First-principles data

[r2SCAN+rVV10] Li3SbNi2O6 (space group C2/m): net magnetization = 0.33 μB/atom
[mBEEF] ZrBrCl (space group P21/m), sheet, 2 layers (remark: doubtful): conduction-band effective mass = 0.59 m_e
[WC] Na3GaI4 (sodium gallium iodide) (space group I4/mmm): calculated smallest direct gap = 2.132 eV
[MACE-MPA-0 (machine-learned potential)] CdSbAsO5 (space group P-1): VRH shear modulus G = 24.30 GPa, polycrystalline Young's modulus (Hill) = 60.97 GPa, highest Gamma-point phonon wavenumber of the calculated cell = 796.9 1/cm, Poisson's ratio (Voigt–Reuss–Hill average) = 0.254, polycrystalline longitudinal elastic wave velocity vl = 3.741 km/s, transverse acoustic velocity vT in polycrystalline form = 2.148 km/s
[DFT (r2SCAN)] YZnPS, Se substituting for S in a sheet, 1 in 8 (remark: doubtful): electron affinity χ = 5.07 eV
[rev-vdW-DF2] Pd2Ga2Al intermetallic (space group P-3m1) (remark: doubtful: it includes the strain energy of another functional's geometry): formation energy = -0.59 eV/atom
[hybrid DFT (HSE06)] V2Te3 (vanadium telluride), Bi on the Te site (site 1 of 3) in a sheet, doped with 8.33% bismuth (remark: doubtful): work function = 4.65 eV
[DFT (LDA)] CaTlTeI (space group R3m), neutral vacant Ca site, 28-atom cell, chemical potentials of the pure elements (remark: doubtful: it includes the strain energy of another functional's geometry): formation energy E_f = 5.29 eV
[DFT (LDA)] Mo2Se3Te (space group R3m), neutral Se vacancy (site 1 of 3), 24-atom cell, from the pure elements (remark: doubtful: it includes the strain energy of another functional's geometry): formation energy E_f = 3.43 eV
[DFT (LDA)] CoCuAl (space group P21/m): density of states N(E) averaged over approximately EF ± 0.4 eV = 0.913 states/eV per atom, degree of spin polarisation around EF = -54.48 %, maximum site-projected spin moment = 1.225 μ_B
[HSE03] Zr3ZnO (zirconium zinc oxide) (space group Cmcm), (110) surface, 6.5 Å slab (remark: doubtful: it includes the strain energy of another functional's geometry): surface formation energy = 1.90 J/m^2
[HISS] Ag5Cu intermetallic (space group P4/mmm), (110) surface, 8.1 Å slab: calculated bandgap = 0.00 eV
[DFT (LDA)] ScSH (space group P-6m2), (11-20) surface, 6.9 Å slab (remark: doubtful: it includes the strain energy of another functional's geometry): surface formation energy = 1.46 J/m^2
[r2SCAN-L] Ba2RhPdGa intermetallic (space group P4/nmm) (remark: doubtful: it includes the strain energy of another functional's geometry): formation energy = -0.59 eV/atom
[DFT (PBEsol)] HgZn4S3Se2 (space group Imm2), (100) surface, 7.9 Å slab: surface formation energy = 0.40 J/m^2
[vdW-DF2] KZrF5 (potassium zirconium fluoride) (space group Immm), (001) surface, 13.7 Å slab (remark: doubtful: it includes the strain energy of another functional's geometry): surface formation energy = 0.21 J/m^2